DFT results

one O atom on free-standing monolayer h-BN with a four-atom hole (one N and its three neighbours)
functional: rev-vdW-DF2 on r²SCAN+rVV10 geometries
remark: barely checked against measurements; bonds of the sheet break open
adsorption energy referenced to ½ O$_{2}$, at the deepest site: -2.05 eV
deepest-site energy referenced to an adatom on the defect-free sheet: -3.18 eV